First-principles data

crystal, symmetry, system, theory, remark, result
Ag9Bi2Y, P-1, "Vac_Bi⁰ defect, vs. pure elements, 36 atoms/cell", r2SCAN meta-GGA, -, defect formation enthalpy ΔH_f 0.94 eV
TiVMo2N4, P-6m2, -, PET-OMat-S (machine-learned potential), -, cell volume per atom 9.6 A^3/atom
B4Ta3, Immm, "Mo_Ta defect (12-fold site), substitution level 1/15", TM, doubtful: it includes the strain energy of another functional's geometry, substitutional energy 1.23 eV
φ-AgIn2, -, "Al_Ag defect, substitution level 1/8", SG4, -, DOS near E_F (about ±0.4 eV) 0.363 states/eV per atom
ZrCoGe, Pnma, "(001) surface, 10.7 Å film", r2SCAN meta-GGA, -, work function Φ 3.40 eV
ordered SrTe2.5Se0.5, Cmm2, -, DFT (PBEsol), -, VRH Poisson's ratio 0.255; v_L (polycrystal) 3.191 km/s; polycrystalline shear wave velocity 1.830 km/s; elastic Debye temperature θ_D 193.6 K
Al2Mo5Ti, P-4m2, -, WC, -, DOS near E_F (about ±0.4 eV) 0.669 states/eV per atom
CuIn3Pd12, P4/mmm, "Hg_In defect (site 1 of 2), substitution level 1/6", HSE06 hybrid DFT, -, substitutional energy 1.38 eV
Ag2InSr2, C2/c, -, r2SCAN meta-GGA, -, ΔH_f -0.40 eV atom⁻¹
As2BaMnO8(100), C2/m, 8.1 Å thick film, PBEsol+DMFT, not the ground state, computed band gap 0.37 eV
Hf2ScSi2(100), P4/mbm, 14.0 Å thick film, r2SCAN meta-GGA, -, DOS near E_F (about ±0.2 eV) 0.998 states/eV per atom
CGa2Ti6, P4/mmm, "Ta_Ti defect (12-fold site), substitution level 1/24", DFT (PBEsol), -, DOS near E_F (about ±0.4 eV) 0.989 states/eV per atom